With HISS, we obtain for a neutral missing Ti atom (site 1 of 4) in Ti7CN6 (C2/m, No. 12) (42 atoms per supercell) a density of states within about 0.4 eV of the Fermi level of 0.258 states/eV per atom.

Calculations on Se replacing F in potassium tetrafluoridobromate(III) (I4/mcm, No. 140) (site fraction 1/16) with evGW0@r²SCAN yield a calculated widest gap near the Fermi level of 4.127 eV and a calculated gap between filled and empty levels of 4.127 eV.

With DFT-PBEsol, we obtain for NiSn6Bi (C2/m, No. 12) a lowest optical phonon at the zone centre (negative if imaginary) of 12.39 cm⁻¹.

Calculations on Ag replacing Ru (site 2 of 3) in Ru3Co6Cu5 (P3m1, No. 156) (16.7% Ag doping) with DFT-PBEsol (remark: doubtful) yield a density of states within about 0.4 eV of the Fermi level of 0.913 states/eV per atom, a spin polarisation near the Fermi level of -26.78 % and a largest spin moment on one atom of 1.637 μB.

Calculations on I substituting for Se (site 2 of 4) in KAsSe2 (Cc) (1 in 16) with DFT-HSE06 yield a calculated gap between filled and empty levels of 0.985 eV, a net spin moment of the cell of 1 μB and a largest spin moment on one atom of 0.253 μB.

Calculations on a (11-20)-oriented CdAlAsSe surface (R3m, No. 160) (8.2 Å thick) with DFT-PBEsol yield an ionization potential of 5.63 eV.

With evGW0@r²SCAN, we obtain for Sr3TaNbO8 (R3m) a median energy of the optical transitions of 10.43 eV.

Calculations on a neutral missing Al atom (site 4 of 4) in GaAl4B3N8 (Cm, No. 8) (32 atoms per supercell) with DFT-HSE06 yield a calculated widest gap near the Fermi level of 2.510 eV, a calculated gap between filled and empty levels of 0.708 eV, a net spin moment of the cell of 3 μB and a largest spin moment on one atom of 0.606 μB.